Ti at the coincidence interface of Ir(111) with Al-terminated α-Al2O3(0001), most stable interstitial site, one solute atom per 0.77 nm², matched at 3:1 surface cells, rotated by 30°, Al2O3 strained by -1.1% and -1.1% / r2SCAN (remark: not checked against measurements; an idealized interface, with no sites tried inside the Al2O3; the cell's two interfaces act on each other across the thin layer) / solute segregation energy, referenced to a substitutional site in bulk Ir (negative values favour segregation) 0.44 eV
Ir(111)/Si-terminated 3C-SiC(111) coincidence interface containing Ta, one solute atom per 0.77 nm², matched at 4:3 surface cells, rotated by 30°, SiC strained by 1.9% and 1.9% / RPBE (remark: not checked against measurements; an idealized interface, with no sites tried inside the SiC) / E_seg,min (from a bulk Ir substitutional site, negative if bound) -0.15 eV
silver at the Σ3 (112)[1-10] symmetric tilt grain boundary in fcc iridium, substituting for Ir 1.4 Å from the boundary plane, one solute atom per 0.72 nm² / r2SCAN (remark: this method missed its lab check) / solute segregation energy, referenced to a substitutional site in bulk Ir (negative values favour segregation) 0.01 eV
Si at the Ir(111)/N-terminated wurtzite AlN(000-1) coincidence interface, substituting on the most compressed Ir site, one solute atom per 0.77 nm², matched at 4:3 surface cells, rotated by 30°, AlN strained by 1% and 1% / r2SCAN (remark: not checked against measurements; an idealized interface, with no sites tried inside the AlN) / solute segregation energy, referenced to a substitutional site in bulk Ir (negative values favour segregation) -0.03 eV
Mn at the coincidence interface of Ir(111) with Ta-terminated WC-type TaN(0001), one solute atom per 1.02 nm², matched at 16:13 surface cells, rotated by 13.9°, TaN strained by 2.7% and 2.7% / r2SCAN (remark: not checked against measurements; an idealized interface, with no sites tried inside the TaN) / E_seg,min (from a bulk Ir substitutional site, negative if bound) -0.07 eV
interfacial Ru at coincident Ir(111)/TiN(001), substituting for Ir 3.4 Å from the interface plane, one solute atom per 1.02 nm², matched at 16:11 surface cells, rotated by 4.3°, TiN strained by 3.6% and 0.3% / r2SCAN (remark: not checked against measurements; an idealized interface, with no sites tried inside the TiN) / solute segregation energy, referenced to a substitutional site in bulk Ir (negative values favour segregation) 0.02 eV
solute Mn at the coherent Ir(111)/Ru(0001) heterointerface, one solute atom per 0.77 nm², matched at 1:1 surface cells, rotated by 0°, Ru strained by 0.5% and 0.5% / PBEsol (remark: not checked against measurements; an idealized interface, with no sites tried inside the Ru) / E_seg,min (from a bulk Ir substitutional site, negative if bound) 0.05 eV
interfacial Mn in the Ir(111)/SiO2(0001) coincidence interface (crystalline SiO2, α-quartz structure, O-terminated), one solute atom per 0.83 nm², matched at 13:4 surface cells, rotated by 13.9°, SiO2 strained by -0.4% and -0.4% / PBEsol (remark: not checked against measurements; an idealized interface, with no sites tried inside the SiO2; the partner has distorted) / E_seg,min (from a bulk Ir substitutional site, negative if bound) -1.20 eV